DFT (r2SCAN) predicts that Mo2NbEr [P2/m] (remark: doubtful: it includes the strain energy of another functional's geometry) has an energy of formation of 0.3 eV/atom.